Calculated properties

According to r²SCAN, Fe2Rh3Al in No. 65 has an interband ε2 at 0.5 eV of 33, an interband ε2 at 0.75 eV of 20, an interband ε2 at 1 eV of 19, an interband ε2 at 1.25 eV of 27, an interband ε2 at 1.5 eV of 29 and an interband ε2 at 2 eV of 26.
At the r²SCAN level, SrRu2Ga5 in No. 71 shows an interband ε2 at 3 eV of 8.5 and an interband ε2 at 5 eV of 7.8.
At the r²SCAN level, ordered Ba0.5Ca0.5MgAg2 in No. 166 shows an interband ε2 at 0.5 eV of 66, an interband ε2 at 0.75 eV of 36, an interband ε2 at 1 eV of 28, an interband ε2 at 1.25 eV of 18, an interband ε2 at 1.5 eV of 11 and an interband ε2 at 2 eV of 6.0.
At the r²SCAN level, Au8GaSi2 in No. 12 shows an interband ε2 at 3 eV of 9.5 and an interband ε2 at 5 eV of 5.4.
At the r²SCAN level, MgAg8Au2 in No. 12 shows an interband ε2 at 0.5 eV of 118, an interband ε2 at 0.75 eV of 39, an interband ε2 at 1 eV of 15, an interband ε2 at 1.25 eV of 7.3, an interband ε2 at 1.5 eV of 4.2 and an interband ε2 at 2 eV of 1.9.
According to r2SCAN+rVV10, Zr2TiTe6 in No. 12 has an interband ε2 at 0.5 eV of 3.9, an interband ε2 at 0.75 eV of 14, an interband ε2 at 1 eV of 21, an interband ε2 at 1.25 eV of 23, an interband ε2 at 1.5 eV of 21 and an interband ε2 at 2 eV of 6.9.
According to r²SCAN, BaIr2Zn2 in No. 139 has an interband ε2 at 0.5 eV of 21, an interband ε2 at 0.75 eV of 19, an interband ε2 at 1 eV of 22, an interband ε2 at 1.25 eV of 24, an interband ε2 at 1.5 eV of 27 and an interband ε2 at 2 eV of 31.
At the r²SCAN level, Y2Cu5Zn12 in No. 166 shows an interband ε2 at 3 eV of 14 and an interband ε2 at 5 eV of 6.4.
At the r²SCAN level, Pt5CdP in P4/mmm shows an interband ε2 at 0.5 eV of 34, an interband ε2 at 0.75 eV of 39, an interband ε2 at 1 eV of 54, an interband ε2 at 1.25 eV of 40, an interband ε2 at 1.5 eV of 31 and an interband ε2 at 2 eV of 29.
At the r²SCAN level, In2GaSn3 in No. 65 shows an interband ε2 at 3 eV of 5.8 and an interband ε2 at 5 eV of 1.2.
At the r²SCAN level, Sr2Pd5Ga3 in Ibam shows an interband ε2 at 0.5 eV of 69, an interband ε2 at 0.75 eV of 71, an interband ε2 at 1 eV of 47, an interband ε2 at 1.25 eV of 29, an interband ε2 at 1.5 eV of 21 and an interband ε2 at 2 eV of 12.
At the r²SCAN level, Sr4Pd3Sn in No. 25 shows an interband ε2 at 3 eV of 8.5 and an interband ε2 at 5 eV of 3.5.